Calculated properties

monoclinic C2CsO2 (C2/m, No. 12) by r²SCAN => ρ_calc 3.33 g/cm3, cohesive energy 5.43 eV/atom
trigonal AcNaS2 (P3m1, No. 156) by r²SCAN => ρ_calc 4.63 g/cm3, energy above the convex hull of competing phases 47 meV atom⁻¹, cohesive energy 4.69 eV/atom
monoclinic Pb2Se9SnSr6 (Cm, No. 8) by r2SCAN+rVV10 => ρ_calc 5.47 g/cm3, energy above the convex hull of competing phases 18 meV atom⁻¹, cohesive energy 4.31 eV/atom
KMgAsO3 (P213) by r²SCAN => ρ_calc 3.43 g/cm3, energy above the convex hull of competing phases 137 meV atom⁻¹, cohesive energy 4.29 eV/atom
hexagonal CuLa2NiSn2 (P-6m2, No. 187) by r²SCAN => ρ_calc 7.08 g/cm3, energy above the convex hull of competing phases 27 meV atom⁻¹, cohesive energy 4.45 eV/atom, total DOS at the Fermi energy 0.67 per eV per atom
1T-LiTiS2 (P-3m1) by r²SCAN => ρ_calc 3.06 g/cm3, energy above the convex hull of competing phases -32 meV atom⁻¹, cohesive energy 4.68 eV/atom, total DOS at the Fermi energy 0.31 per eV per atom
cubic In2Rh (Fm-3m, No. 225) by GGA-PBE => ρ_calc 8.46 g/cm3, energy above the convex hull of competing phases 43 meV atom⁻¹, cohesive energy 3.74 eV/atom, total DOS at the Fermi energy 0.54 per eV per atom
monoclinic AsCuTe (P2_1/m, No. 11) by rev-vdW-DF2 => ρ_calc 6.04 g/cm3, energy above the convex hull of competing phases 35 meV atom⁻¹, total DOS at the Fermi energy 0.22 per eV per atom
rhombohedral Bi2Li3Pd2 (R3m, No. 160) by r²SCAN => ρ_calc 8.17 g/cm3, energy above the convex hull of competing phases 5 meV atom⁻¹, cohesive energy 3.00 eV/atom, total DOS at the Fermi energy 0.38 per eV per atom
tetragonal Hg2STe (I-42d, No. 122) by r2SCAN+rVV10 => ρ_calc 7.80 g/cm3, energy above the convex hull of competing phases 35 meV atom⁻¹, cohesive energy 1.93 eV/atom, total DOS at the Fermi energy 0.00 per eV per atom
monoclinic HfLi4N4Ti (P2/m, No. 10) by r²SCAN => ρ_calc 5.52 g/cm3, energy above the convex hull of competing phases 28 meV atom⁻¹, cohesive energy 4.93 eV/atom
monoclinic Ge4InNi2Tm4 (C2/m, No. 12) by r²SCAN => ρ_calc 9.55 g/cm3, energy above the convex hull of competing phases -20 meV atom⁻¹, total DOS at the Fermi energy 0.28 per eV per atom
tetragonal BaF4Rb2 (I-42d, No. 122) by r²SCAN => ρ_calc 4.73 g/cm3, cohesive energy 4.42 eV/atom
NaCd4As3 (P4/mmm) by r²SCAN => ρ_calc 5.66 g/cm3, cohesive energy 1.97 eV/atom, total DOS at the Fermi energy 0.002 per eV per atom
rhombohedral Cl3Zr (R-3c, No. 167) by optB86b-vdW => ρ_calc 3.00 g/cm3, energy above the convex hull of competing phases 23 meV atom⁻¹, total DOS at the Fermi energy 0.32 per eV per atom; vs measured: Cl3Zr (phase not stated): density = 3.05 g/cm³
BaMg2P2 (P-3m1) by r²SCAN => ρ_calc 3.28 g/cm3, energy above the convex hull of competing phases -116 meV atom⁻¹, cohesive energy 3.58 eV/atom